DFT results

crystal & space group & system & functional & remark & result \\
\hline
gadolinium chloride GdCl3 & Cmcm & - & r2SCAN+U ΔSCF, scaled to measurement & - & estimated energy of Ce³⁺'s lowest 4f-5d absorption 3.50 eV \\
CdGa4Sb4Te & R3m & - & the study of doping limits (r2SCAN, against HSE06's band edges) & - & n-type doping limit below the conduction-band bottom -0.262 eV; p-type doping limit above the valence-band top -0.27 eV \\
PdBe8Sn3Si4As16 & I-4 & - & HSE06 & - & computed band gap 0.00 eV \\
Pr4Mg3Rh2 & P2/m & - & r2SCAN & - & formation energy -0.41 eV/atom \\
potassium copper selenide KCuSe & P63/mmc & - & HSEsol & - & formation energy -0.84 eV/atom \\
intermetallic ZrTi6Sn4 & P63/mmc & - & r2SCAN+rVV10 & - & mean surface energy of the equilibrium shape 1.72 J/m²; share of the equilibrium shape on its main form of face 47 %; flatness of the equilibrium shape 1.049; elongation of the equilibrium shape 1; sphericity of the equilibrium shape 0.95; formation energy of a 5 nm particle -0.157 eV per atom \\
Te3SeO8 & P-1 & - & r2SCAN+rVV10 & - & bulk modulus 44 GPa \\
LiGaGe-type LiBeSb & P63mc & - & HSE06+D3 & - & magnetic moment 0.00 μB/atom \\
iridium fluoride IrF3 & R-3c & - & G0W0@r2SCAN & - & computed band gap by G0W0 3.51 eV \\
lanthanum rhodium telluride La6Rh3Te & P21/m & - & r2SCAN+rVV10 & - & volume 30.1 Å³/atom \\
magnesium niobium nitride Mg2NbN3 & C2/c & - & G0W0 with spin-orbit coupling & - & computed band gap 2.58 eV \\
hafnium ruthenium oxide Hf7RuO16 & Fm-3m & - & r2SCAN0 & - & formation energy -3.44 eV/atom \\
titanium tantalum indium carbide Ti3TaIn2C2 & P3m1 & - & r2SCAN+rVV10 & - & bulk modulus 156 GPa \\
MnP-type PtSi(011) & - & - & r2SCAN & on (011), nearest to Si & barrier to splitting gaseous H2 in r2SCAN 0.302 eV; transition-state energy for splitting H2 in r2SCAN 0.30 eV \\
C6N16(0001) & P63/m & - & r2SCAN+rVV10 & - & ionization potential 6.49 eV \\
BaFeTeO6 & C2 & - & r2SCANh & - & computed band gap 1.74 eV \\
Co4Pt & I4/m & (231) surface & r2SCAN+rVV10 & - & work function 4.74 eV \\
lanthanum nickel silicide LaNi4Si & Cmmm & (131) slab, no spin & r2SCAN & - & surface energy 1.63 J/m2 \\
Mg32C15As & Im-3m & - & r2SCANh & - & density 2.62 g/cm³; energy above competing phases 190 meV/atom \\
Zn2Si2AsP3 & C2 & - & r2SCAN & - & shear modulus 57 GPa; Young's modulus 141 GPa \\
intermetallic Sr7Au3 & P63mc & - & r2SCAN & - & bulk modulus 23 GPa \\
lead titanium oxide Pb3TiO5 & P21/m & - & HSE06 & - & magnetic moment 0.00 μB/atom \\
Ga4GeSb2Te & I-4 & - & r2SCAN+rVV10 & - & mean surface energy of the equilibrium shape 0.74 J/m²; flatness of the equilibrium shape 1; elongation of the equilibrium shape 1.01; sphericity of the equilibrium shape 0.94; formation energy of a 5 nm particle -0.050 eV per atom \\
thallium tungsten oxide Tl2WO4 & C2 & - & r2SCAN & - & shear modulus 10 GPa; Young's modulus 27 GPa \\